{"compound": "zinc-blende Si₀.₅Ge₀.₅", "system": "Hᵢ, ordered alloy, ground-state structure in each charge state", "method": "HSE", "remark": "not checked against measurements", "Ω_rel for q = -1 with EF at the valence-band maximum [Å³]": 1.4, "relaxation volume in charge state -1 with the Fermi level at the conduction band minimum [Å³]": 4.2, "sensitivity of the defect formation energy to biaxial tensile strain in the (001) plane, charge state -1, electron chemical potential at the VBM [meV/%]": -10, "lowest slope of formation energy vs. tensile strain among defect orientations, uniaxial stress along [110], charge -1, Fermi level at the valence band maximum [meV/%]": -11, "max. dE_f/dε over orientations (uniaxial stress ∥ [110], tensile ε > 0, q = -1, EF = E_VBM) [meV/%]": 1}
{"compound": "polar o-phase (Pca21) ZrO₂ (011) film with 8 layers of metal ions and vacuum on both sides", "system": "polar axis [001], replacements of 3 O by 2 N, 1 per side per 38 Å² cell", "method": "LDA on r2SCAN+rVV10 geometries", "remark": "not checked against measurements; includes the effect of the field from its faces' net charge; it may have no barrier to the lower form; rough, as the bare film leaves this phase; only metastable", "reaction energy per 3 O replaced by 2 N in the bare film, consuming NH₃ and releasing H₂O (negative if favorable) [eV]": 5.130}
{"compound": "monoanion [CrOF₄(OH)]⁻ in water solution", "system": "octahedral, S = 0", "method": "ωB97M-V/SMD//B3LYP-D4 with no outer waters", "lowest Cr–F WBI": 0.34, "WBI_max(Cr–F)": 0.59, "WBI(Cr–O_oxo)": 2.10, "Wiberg bond index (WBI) between Cr and the hydroxo ligand": 1.08}
{"compound": "amorphous Ga-Zn oxide (Ga:Zn = 5:1)", "system": "Ga atom (neighbours O at 1.90, 1.92, 1.95, 1.96 and 2.09 Å; nearest metal Ga at 2.80 Å; 2.12 Å from the defect) at an O vacancy (charge +1; the missing O was bonded to 3 Ga and 1 Zn; nearest metals Ga at 1.7 Å, Ga at 2.1 Å, Ga at 2.1 Å, Zn at 2.7 Å and Ga at 3.5 Å)", "method": "r²SCAN", "remark": "not checked against measurements; a learned potential made the glass; this method's Ga and In couplings were 30 to 70% too small in two measured radicals; the isotropic part lacks core polarization; this form is never the stable one in HSE06", "a_iso for ⁶⁹Ga [MHz]": 44.7, "smallest-magnitude ⁶⁹Ga A-tensor principal value [MHz]": 37.3, "intermediate-magnitude ⁶⁹Ga A-tensor principal component [MHz]": 38.4, "largest-magnitude principal value of the ⁶⁹Ga hyperfine tensor [MHz]": 58.3}
{"compound": "surface dissociation step CHOH* + * → HCO* + H* on Al/Sc-terminated Al₃Sc(111)", "method": "RPBE//rev-vdW-DF2", "Ea from the adsorbed reactant [eV]": 0.71}
{"compound": "magnesium- and tantalum-codoped wurtzite AlN, with 16.7% and 8.33% of cation sites occupied, respectively", "system": "film orientation (0001), -1% biaxial strain, Al₃₆Mg₈Ta₄N₄₈ simulation cell, one quasi-random structure", "method": "GGA-PBEsol", "remark": "the same calculation in r2SCAN+rVV10 missed its lab check", "basal-plane high-frequency permittivity ε∞,11, 3 ∥ c": 4.97, "ε∞ (E ∥ c)": 5.27}
{"compound": "amorphous In-Ga-Zn-O (In:Ga:Zn = 3:1:1)", "system": "Zn atom (bonded to 4 O at 1.91 to 2.12 Å), quenched sample no. 4, free of defects", "method": "r2SCAN with semicore states", "remark": "such values missed their lab check; a learned potential made the glass", "⁶⁷Zn quadrupolar coupling constant C_Q [MHz]": 25.3}
{"compound": "an O vacancy with added H near the interface of amorphous Al2O3 on bixbyite In2O3(001)", "system": "1.9 Å into the amorphous Al2O3 from interface 1", "method": "HSE", "remark": "one site in one model; includes a wider rearrangement of the stack; a lower structure may be missing; the passivant doesn't stay bonded at the defect; its depth differs with its charge; not checked against measurements", "reaction energy ΔE for passivation with a reservoir of H₂ molecules and the Fermi level in the middle of the bixbyite In₂O₃ band gap (exothermic if ΔE < 0) [eV]": -2.54}
{"compound": "bare Ru(0001)", "system": "reaction Hf(NMe2)4 → C8H23HfN4* + H* (by C-H scission; Hf(NMe2)4 = tetrakis(dimethylamido)hafnium) at a full inhibitor layer of pyridine (bound by pyridine → pyridine*; 2.5 per nm²), 1.57 nm² cell", "method": "optB88-vdW//r2SCAN+rVV10", "remark": "not checked against measurements; the inhibitors move aside, over an unknown barrier", "reaction energy before product desorption, relative to the separated reactants [eV]": -0.29}
{"compound": "elementary step TiBr₄* + H* → TiBr₃* + HBr* on TiSi(210) with Si termination (b < c < a setting)", "method": "optB88-vdW//rev-vdW-DF2", "remark": "this method puts whole depositions too far uphill", "reaction energy for separately adsorbed reactants and products [eV]": 1.02}
{"compound": "C₆H₆ on O-precovered Mo(110) (11.4 O/nm²)", "system": "slab cell with a surface area of 1.75 nm²", "method": "RPBE//rev-vdW-DF2", "remark": "the same calculation in rev-vdW-DF2 missed its lab check on clean surfaces; the layer has a lower arrangement that the search missed; the clean surface's cell may differ in width", "coverage-induced change in adsorption energy from the clean surface (positive if weaker) [eV]": 2.03}
{"compound": "bare Cu(111)", "system": "ordered monolayer of C6H6O (R-OH → RO* + ½ H2, R = phenyl), 5.21 molecules per nm², 2 per cell", "method": "r2SCAN+rVV10 on rev-vdW-DF2 geometries", "remark": "this kind of calculation missed its lab check; such changes were mostly too negative", "WF shift vs. uncoated substrate [eV]": -0.97}
{"compound": "unsupported 2-cation-layer Hf₀.₅Zr₀.₅O₂ (111) slab cleaved from the centrosymmetric orthorhombic Pbcn phase", "system": "indexing cell: 4.9 × 5.7 × 5.2 Å, cation order: alternating Hf/Zr planes, adsorbates: none", "method": "PBEsol on r2SCAN+rVV10 geometries", "remark": "not checked against measurements; the film left that phase as it relaxed, and what it became depends on the search", "surface excess energy per unit area relative to the parent crystal, averaged over both sides [J m⁻²]": 1.166, "ΔE_tot w.r.t. the bulk P21/c phase [meV per cation]": 1026.1, "magnitude of the vacuum-level step across the film [eV]": 0.01}
{"compound": "an isolated pair of neutral Al and Ir atoms", "system": "lowest electronic state found, the interaction energy over the bare nuclei's repulsion", "method": "scalar-relativistic r2SCAN", "remark": "not checked against measurements; lacks spin-orbit coupling, which matters here", "interatomic screening function at 1.5 Å separation": 0.000910, "interatomic screening function at 1.6 Å separation": 0.000442, "interatomic screening function at 1.8 Å separation": -0.000169, "interatomic screening function at 2 Å separation": -0.000460}
{"compound": "amorphous In-Ga-Zn-O (In:Ga:Zn = 1:1:4)", "system": "Ga atom (neighbours O at 1.84, 1.84 and 1.84 Å; H at 1.65 Å; nearest metal Zn at 3.09 Å; 1.65 Å from the defect) at an O vacancy holding one H (charge -1; as H on metal; the missing O was bonded to 2 Ga and 1 Zn; nearest metals Ga at 1.8 Å, Zn at 1.9 Å, Ga at 2.7 Å, Ga at 3.1 Å and Ga at 3.4 Å)", "method": "r²SCAN", "remark": "not checked against measurements; a learned potential made the glass; it may ionize in a larger cell; metals trap two of the electrons, and in HSE06 such forms are almost never as stable as charge +1; without the cell's charged background, about 0.2 eV higher per unit of positive charge; with the core hole its sign may differ", "initial-state Ga 1s core-level binding energy shift relative to the Ga average in the defect-free film [eV]": 0.04, "Ga 1s binding energy shift without final-state effects, relative to the same atom in the absence of the defect [eV]": 0.31}
{"compound": "D022 HfGa3", "space_group": "I4/mmm", "method": "r²SCAN", "remark": "not checked against measurements", "(ρ₀λ)_a, constant mean free path [×10⁻¹⁶ Ω m²]": 14.5, "ρλ along the c axis at constant λ [×10⁻¹⁶ Ω m²]": 16.3, "directionally averaged resistivity–mean free path product, constant-λ approximation [×10⁻¹⁶ Ω m²]": 15.0}
{"compound": "zinc-blende GaAs", "space_group": "F-43m", "system": "interstitial Al, charge +1, no free-carrier scattering", "method": "PBEsol (partly with r2SCAN force constants) + T-matrix and Boltzmann transport", "remark": "the same calculation in r2SCAN missed its lab check on dopants that give free carriers; the defect's scattering is probably a little low", "phononic thermal conductivity at room temperature with 1 × 10¹⁷ defects per cubic centimeter [W/(m·K)]": 35.9, "phononic thermal conductivity at room temperature with 1 × 10¹⁸ defects per cubic centimeter [W/(m·K)]": 35.5, "κL at room temperature with 1 × 10¹⁹ defects/cm³ [W/(m·K)]": 32.1, "lattice thermal conductivity at room temperature for a defect concentration of 1 × 10²⁰ cm⁻³ [W/(m·K)]": 21.0, "κph (T = 300 K, n_def = 1 × 10²¹ cm⁻³) [W/(m·K)]": 9.52}
{"compound": "a free-standing (100) film of 8 cation layers cut from tetragonal (P42/nmc) HfO2", "system": "indexed on a 3.6 × 3.6 × 5.2 Å cell, with 1 HCl taken up on each face per 37 Å² cell", "method": "r2SCAN+rVV10", "remark": "not checked against measurements", "avg. bond length (cation layer no. 1 from the surface, top/bottom avg.) [Å]": 2.122, "avg. bond length (cation layer no. 2 from the surface, top/bottom avg.) [Å]": 2.152, "avg. bond length (cation layer no. 3 from the surface, top/bottom avg.) [Å]": 2.134, "avg. bond length (cation layer no. 4 from the surface, top/bottom avg.) [Å]": 2.142}
{"compound": "alpha-GaN", "system": "Oᵢ, charge state +1, 1 unpaired electron, free-carrier scattering neglected, directionally averaged", "method": "HSE06 (partly with r2SCAN force constants) + T-matrix and Boltzmann transport", "remark": "the same calculation in r2SCAN missed its lab check on dopants that give free carriers; the defect's scattering is probably a little low; leaves out scattering by the defect's spin or reorientation; from a small supercell, whose images affect the defect strongly", "phononic thermal conductivity at room temperature with 1 × 10¹⁷ defects per cubic centimeter [W/(m·K)]": 238, "phononic thermal conductivity at room temperature with 1 × 10¹⁸ defects per cubic centimeter [W/(m·K)]": 236, "κL at room temperature with 1 × 10¹⁹ defects/cm³ [W/(m·K)]": 217, "lattice thermal conductivity at room temperature for a defect concentration of 1 × 10²⁰ cm⁻³ [W/(m·K)]": 141, "κph (T = 300 K, n_def = 1 × 10²¹ cm⁻³) [W/(m·K)]": 60.6}
{"compound": "β-Ga₂O₃", "system": "In(Ga), octahedral Ga site, neutral charge state, defect concentration 1 × 10²⁰ cm⁻³, T = 300 K, RTA", "method": "r2SCAN + T-matrix and Boltzmann transport", "remark": "this method missed its lab check", "phonon frequency at 50% cumulative lattice thermal conductivity [THz]": 2.2, "MFP at the 50% point of the phonon thermal conductivity accumulation function [nm]": 81}
{"compound": "S vacancy in the near-interface region of amorphous HfO₂ on a single MoS₂ layer", "system": "1.5 Å into the monolayer MoS2 from interface 1, total charge 0, reaction: the S vacancy + H2 → 2 H on its cations", "method": "r2SCAN+rVV10", "remark": "one path at one site in one model; a lower spin state wasn't relaxed; not checked against measurements", "transition-state energy relative to the isolated neutral site and gas-phase H₂ [eV]": 0.57}
{"compound": "TiSi2", "space_group": "Cmcm", "method": "r²SCAN", "remark": "not checked against measurements", "bulk ballistic G/A along [11̄0] (T = 300 K) [×10¹⁵ S/m²]": 0.238}
{"compound": "bare W(110) slab", "system": "bis(ethylbenzene)molybdenum adsorbed on a full inhibitor layer of pyridine (bound by pyridine → C5H4N* + ½ H2; 4.7 per nm²), in-plane cell area 1.48 nm²", "method": "transition-state theory on rev-vdW-DF2//r2SCAN+rVV10", "remark": "not checked against measurements; a structure isn't fully relaxed; with estimated vibrations", "log10(k_des/s⁻¹) for molecular desorption at 150 °C": 12.0}
{"compound": "Ni–Xe pair (neutral atoms, isolated)", "system": "zero of energy at infinitely separated atoms, lowest electronic state obtained", "method": "scalar-relativistic MP2", "remark": "not checked against measurements; far from CCSD(T), as second order isn't enough", "interaction potential at an internuclear distance of 1.5 Å [eV]": 13.64, "interaction potential at an internuclear distance of 1.6 Å [eV]": 7.529, "interaction potential at an internuclear distance of 1.8 Å [eV]": 1.084, "interaction potential at an internuclear distance of 2 Å [eV]": -1.261}